DFT results

Ba2Ti6O13 [C2/m] by r2SCAN+U => CBM effective mass 6.10 m_e
Li3FeIrO5 [P-1] by r2SCAN+U => CBM effective mass 41.00 m_e
AuHI [Fmmm] by r2SCAN+rVV10 => CBM effective mass 0.50 m_e
Ba2Cu2PuS5 [C2/m] by r²SCAN => CBM effective mass 19.00 m_e
Ca3O2(SO4) [Cmc21] by r²SCAN => CBM effective mass 0.55 m_e
C17H17N3O2S [P21] by r2SCAN+rVV10 => CBM effective mass 19.00 m_e
Ba3Al2Bi4 [C2/c] by r2SCAN+rVV10 => CBM effective mass 0.33 m_e
C12H13N7O3 [P-1] by r2SCAN+rVV10 => CBM effective mass 11.00 m_e
Na4BrCl3 [Pm-3m] by r²SCAN => CBM effective mass 0.39 m_e
YAgO3 [Pbcm] by r²SCAN => CBM effective mass 2.50 m_e
K2ZnMnF6 [Fm-3m] by r2SCAN+U => CBM effective mass 0.51 m_e
NpBrCl4 [P-1] by r2SCAN+rVV10 => CBM effective mass 12.00 m_e
BeSnSb2 [I-42d] by r2SCAN+rVV10 => CBM effective mass 0.27 m_e
C7H9BrCuN [C2/c] by r2SCAN+rVV10 => CBM effective mass 2.00 m_e
strontium lanthanum gallate [I4mm] by r²SCAN => CBM effective mass 0.72 m_e
KRhRuCl6 [P312] by r2SCAN+rVV10 => CBM effective mass 7.00 m_e
calcium scandate [Fd-3m] by r²SCAN => CBM effective mass 0.93 m_e
AcZn2PN4 [I-42m] by r²SCAN => CBM effective mass 0.28 m_e
FrTi2Cl7 [P21/m] by r2SCAN+U+rVV10 => CBM effective mass 24.00 m_e
MgAl2O4 [R3m] by r²SCAN => CBM effective mass 0.59 m_e
CsDyTe4 [P4/nbm] by r2SCAN+rVV10 => CBM effective mass 0.60 m_e
Ra2LuAsO6 [Fm-3m] by r²SCAN => CBM effective mass 0.36 m_e
C7H6CuMo2N4O7 [P-1] by r2SCAN+rVV10 => CBM effective mass 27.00 m_e
Ba2LaAlTe5 [Cmc21] by r2SCAN+rVV10 => CBM effective mass 0.41 m_e
Sr7Pd4O15 [Pc] by r²SCAN => CBM effective mass 6.20 m_e
NaSc(SO4)2 [C2/m] by r²SCAN => CBM effective mass 3.20 m_e
Cs3NpF6 [C2/m] by r²SCAN => CBM effective mass 0.50 m_e
KBa2Ni2F9 [R3m] by r2SCAN+U => CBM effective mass 9.60 m_e
CuMnScSe3 [P21/m] by r²SCAN => CBM effective mass 0.60 m_e
C8H4O4Zn [P21/c] by r2SCAN+rVV10 => CBM effective mass 6.40 m_e
AlNS2Cl4 [Pnma] by r2SCAN+rVV10 => CBM effective mass 8.00 m_e
C7H9N2O4P [P-1] by r2SCAN+rVV10 => CBM effective mass 5.50 m_e